{"formula": "FeMn3", "sg": "Pmmm, #47", "xc": "DFT-r2SCAN", "formation energy per atom [eV/atom]": 0.04}
{"formula": "Cs2Sc4O7", "sg": "C2/m", "xc": "r2SCAN+rVV10", "formation energy per atom [eV/atom]": -3.33}
{"formula": "NiLiF6", "sg": "R-3, #148", "xc": "r2SCAN+U+rVV10", "formation energy per atom [eV/atom]": -1.69}
{"formula": "Ni6GeP2", "sg": "P-62c, #190", "xc": "DFT-r2SCAN", "formation energy per atom [eV/atom]": -0.43}
{"formula": "Rh5IrAs3", "sg": "I-4m2", "xc": "DFT-r2SCAN", "formation energy per atom [eV/atom]": -0.45}
{"formula": "Li2HgZnGa2S6", "sg": "C2", "xc": "DFT-HSE06", "formation energy per atom [eV/atom]": -0.96}
{"formula": "Cu6Cd5PtAl6S18", "sg": "Cm", "xc": "r2SCANh", "formation energy per atom [eV/atom]": -0.87}
{"formula": "TiAl", "sg": "Pmma", "xc": "DFT-r2SCAN", "formation energy per atom [eV/atom]": -0.44, "experiment": "TiAl (P4/mmm): formation enthalpy = -75 kJ/mol"}
{"formula": "Zn4TeSe2S", "sg": "I-42m, #121", "xc": "DFT-HSE06", "formation energy per atom [eV/atom]": -0.81}
{"formula": "Al2Ni6O9", "sg": "P-31m, #162", "xc": "DFT-HSE06", "formation energy per atom [eV/atom]": -1.92}
{"formula": "Zn5Pd4Ni2Sb2", "sg": "R-3m, #166", "xc": "DFT-r2SCAN", "formation energy per atom [eV/atom]": -0.39}
{"formula": "SrCa3Hf4O12", "sg": "R3c", "xc": "DFT-r2SCAN", "formation energy per atom [eV/atom]": -3.63}
{"formula": "Hf6NiPd", "sg": "Pm-3", "xc": "DFT-r2SCAN", "formation energy per atom [eV/atom]": -0.12}
{"formula": "Cu4PtPd2", "sg": "R-3m, #166", "xc": "DFT-r2SCAN", "formation energy per atom [eV/atom]": -0.07}
{"formula": "LaCo2B2", "sg": "I4/mmm", "xc": "DFT-r2SCAN", "formation energy per atom [eV/atom]": -0.44}
{"formula": "Sc3GeN2", "sg": "P63/mmc", "xc": "DFT-r2SCAN", "formation energy per atom [eV/atom]": -1.70}
{"formula": "Zn5Pt8Mg12", "sg": "R3m, #160", "xc": "DFT-r2SCAN", "formation energy per atom [eV/atom]": -0.64}
{"formula": "Al2SrTe4", "sg": "I422, #97", "xc": "DFT-r2SCAN", "formation energy per atom [eV/atom]": -1.00}
{"formula": "Al2SeS2", "sg": "Cc, #9", "xc": "r2SCAN+rVV10", "formation energy per atom [eV/atom]": -1.15}
{"formula": "NiY2Si3", "sg": "P6/mmm, #191", "xc": "DFT-r2SCAN", "formation energy per atom [eV/atom]": -0.90}
{"formula": "AgCs5P2", "sg": "P63/mmc, #194", "xc": "DFT-r2SCAN", "formation energy per atom [eV/atom]": -0.37}
{"formula": "Li3Ti8N12", "sg": "Cmmm", "xc": "DFT-r2SCAN", "formation energy per atom [eV/atom]": -1.53}
{"formula": "Ta3Zr5N11", "sg": "Cm, #8", "xc": "DFT-r2SCAN", "formation energy per atom [eV/atom]": -1.59}
{"formula": "Sn4Au4Ti3", "sg": "I-42m, #121", "xc": "DFT-r2SCAN", "formation energy per atom [eV/atom]": -0.35}